{"formula": "Ni5Mo", "sg": "#65", "xc": "MACE-MPA-0 (machine-learned potential)", "bulk modulus [GPa]": 204}
{"formula": "CsPbCO3F", "sg": "P-6m2", "case": "+1.5% biaxial strain in the (0001) plane, other dimensions held", "xc": "PBEsol", "lowest zone-center optical phonon frequency (negative if imaginary) [cm^-1]": -27.07}
{"formula": "Mg3Be3Se4Te2", "sg": "P3m1", "xc": "HSE06", "CBM effective mass [mₑ]": 0.23}
{"formula": "ordered GaAs0.8P0.2", "sg": "#44", "xc": "MS-B86bl", "volume [Å^3/atom]": 22.7}